Computed values

r²SCAN run on IrPt3Si4 (Pm) finished: a = 5.510 Å, lattice constant b = 3.595 Å, length of lattice vector c = 5.990 Å, lattice parameter β (conventional cell) = 90.36 deg
r²SCAN run on AuTlI6 (C2/m) finished: a = 17.04 Å, lattice constant b = 4.710 Å, length of lattice vector c = 9.853 Å, D_calc = 5.681 g/cm³, average distance from each atom to its closest neighbor = 2.848 Å, lattice parameter β (conventional cell) = 120.8 deg
r²SCAN run on WRuO5 (Pmma), P-for-O substitution (PO) (next to 2 Ru), 1 out of 20 finished: a = 6.913 Å, lattice constant b = 3.833 Å, length of lattice vector c = 6.201 Å, mean distance between the dopant and its 2 nearest neighbours = 2.032 Å, ΔV/V (per-atom volumes) = 3.208 %
r²SCAN run on CuPS (Pnma), Te substituting for P, 1 in 8 finished: a = 11.15 Å, lattice constant b = 3.738 Å, length of lattice vector c = 5.189 Å, mean distance between the dopant and its 4 nearest neighbours = 2.549 Å, ΔV/V (per-atom volumes) = 4.226 %
HSE06 run on Cu2Ba3Cs2Sb2S10 (P-1), Te-for-S substitution (TeS) (site 1 of 5), 1 out of 20 finished: a = 7.520 Å, lattice constant b = 9.060 Å, length of lattice vector c = 9.531 Å, mean distance between the dopant and its 3 nearest neighbours = 2.708 Å, ΔV/V (per-atom volumes) = 2.029 %
r²SCAN run on Ga3P2As (C2/m) finished: a = 13.11 Å, lattice constant b = 3.897 Å, length of lattice vector c = 11.08 Å
r²SCAN run on Cr2AlC MAX phase (P63/mmc) finished: a = 2.822 Å, length of lattice vector c = 12.63 Å; vs experimental value: a = 2.862, c = 12.832 Å (Cr2AlC type)
r²SCAN run on Pt3Pd7 (C2/m) finished: a = 14.10 Å, lattice constant b = 3.921 Å, length of lattice vector c = 5.530 Å, D_calc = 14.74 g/cm³, average distance from each atom to its closest neighbor = 2.757 Å, lattice parameter β (conventional cell) = 101.4 deg